r2SCAN+rVV10 gives the (110) surface of orthorhombic ZnSnN2 in Pna21 (remark: may be polar) a specific surface energy of 1.82 J/m².